DFT results

[GAM] Ru2PdNiSi4 (space group Pm): density of electronic states g(E) within roughly 0.4 eV on either side of the Fermi level = 0.333 states/eV per atom
[BEEF-vdW] 2H-niobium diselenide, Sb-on-Se substitution, 1 in 36 (remark: doubtful: the cells may differ in a second way, such as a distortion that only some of them made, so their differences needn't come from the stated change): density of electronic states g(E) within roughly 0.4 eV on either side of the Fermi level = 0.715 states/eV per atom
[TPSS] delta-AuSn (space group P63/mmc), Ti substituting for Sn, 25% Ti: density of electronic states g(E) within roughly 0.4 eV on either side of the Fermi level = 0.596 states/eV per atom
[r2SCAN+SOC] Nb6CP2 (space group C2/m), Ta-on-Nb substitution (14-fold site), 1 in 18: density of electronic states g(E) within roughly 0.4 eV on either side of the Fermi level = 0.429 states/eV per atom
[DFT-HSE06] intermetallic ScPt2Zn (space group I4/mmm), neutral Pt-on-Zn antisite, 32-atom cell: density of electronic states g(E) within roughly 0.4 eV on either side of the Fermi level = 0.230 states/eV per atom
[DFT-PBEsol] lanthanum ruthenium telluride (La3RuTe) (space group C2/m), Cl-on-Te substitution, 1 in 6: density of electronic states g(E) within roughly 0.4 eV on either side of the Fermi level = 0.774 states/eV per atom
[MS0] titanium gold hydride (Ti3AuH3) (space group Pm-3n): density of electronic states g(E) within roughly 0.4 eV on either side of the Fermi level = 0.409 states/eV per atom
[HSE12s] ordered Ta1.5Nb0.5V3Si3 (space group Amm2), Ti-on-Ta substitution (next to 5 Si, 2 Ta and 8 V), 1 in 6: density of electronic states g(E) within roughly 0.4 eV on either side of the Fermi level = 0.420 states/eV per atom
[r2SCAN+rVV10] palladium gallium germanide (Pd8GaGe2) (space group Immm), Cd-on-Pd substitution (next to 2 Ga, 2 Ge and 7 Pd), 6.25% Cd: density of electronic states g(E) within roughly 0.4 eV on either side of the Fermi level = 0.301 states/eV per atom
[DFT-r2SCAN] CrInFBr2 (space group P4/mmm), neutral missing Cr atom, 30-atom cell: density of electronic states g(E) within roughly 0.4 eV on either side of the Fermi level = 0.081 states/eV per atom, near-EF spin polarization = 98.25 %, M_tot per cell = 18 μ_B, largest single-site spin moment (m_max) = 3.159 μ_B
[AM05] intermetallic La2Ag3CuAl4 (space group C222), Ba-on-La substitution, 1 in 6: density of electronic states g(E) within roughly 0.4 eV on either side of the Fermi level = 0.630 states/eV per atom
[PBEsol+SOC] intermetallic Mg2PdNi (space group P4/mmm), Co-on-Ni substitution, 25% Co: density of electronic states g(E) within roughly 0.4 eV on either side of the Fermi level = 0.440 states/eV per atom, M_tot per cell = 0.221 μ_B, largest single-site spin moment (m_max) = 0.329 μ_B, maximum magnitude of the site-projected orbital moment = 0.024 μ_B
[BEEF-vdW] intermetallic CuAl3 (space group P-3m1), Si-on-Al substitution (site 3 of 7), 2.08% Si: density of electronic states g(E) within roughly 0.4 eV on either side of the Fermi level = 0.358 states/eV per atom
[DFT-HSE06] intermetallic Sc3Cu2Zn (space group P-3m1), neutral Zn-on-Cu antisite (site 1 of 3), 36-atom cell: density of electronic states g(E) within roughly 0.4 eV on either side of the Fermi level = 0.548 states/eV per atom
[DFT-PBEsol] titanium tantalum aluminum carbide (TiTa5Al2C4) (space group P-3m1): density of electronic states g(E) within roughly 0.4 eV on either side of the Fermi level = 0.245 states/eV per atom
[DFT-PBEsol] ordered W0.5Mo2.5Ir2Pt (space group Pmm2), neutral Pt-on-Mo antisite (site 3 of 5), 48-atom cell: density of electronic states g(E) within roughly 0.4 eV on either side of the Fermi level = 0.614 states/eV per atom
[DFT-PBEsol] intermetallic Pt4Au4MgAg7 (space group R3m) (remark: doubtful): density of electronic states g(E) within roughly 0.4 eV on either side of the Fermi level = 0.392 states/eV per atom
[DFT-HSE06] Nb4Ta3CN6 (space group I4mm), O-on-N substitution (site 3 of 6), 3.33% O: density of electronic states g(E) within roughly 0.4 eV on either side of the Fermi level = 0.303 states/eV per atom
[TPSS] B2 NiAl (space group Pm-3m), Bi substituting for Ni, 1 in 16: density of electronic states g(E) within roughly 0.4 eV on either side of the Fermi level = 0.376 states/eV per atom
[DFT-HSE06] intermetallic Zr2V3Ir (space group R-3m), Ta-on-vanadium substitution, 1 in 12: density of electronic states g(E) within roughly 0.4 eV on either side of the Fermi level = 0.447 states/eV per atom
[OFR2] intermetallic Mg2ScZn (space group F-43m), neutral missing Zn atom, 32-atom cell: density of electronic states g(E) within roughly 0.4 eV on either side of the Fermi level = 0.466 states/eV per atom
[DFT-r2SCAN] Sr2Ag4Zn3In (space group P-4m2), neutral Zn vacancy (4-fold site), 30-atom cell: density of electronic states g(E) within roughly 0.4 eV on either side of the Fermi level = 0.449 states/eV per atom
[DFT-r2SCAN] L12 Fe3Ge, Mn-on-Ge substitution, 1 in 8 (remark: doubtful: the run may have ended in a false, metastable or unconverged electronic or spin state): density of electronic states g(E) within roughly 0.4 eV on either side of the Fermi level = 0.495 states/eV per atom, near-EF spin polarization = -15.22 %, M_tot per cell = 65.95 μ_B, largest single-site spin moment (m_max) = 3.630 μ_B
[WC] intermetallic Ti2CuAl3 (space group P3m1): density of electronic states g(E) within roughly 0.4 eV on either side of the Fermi level = 0.712 states/eV per atom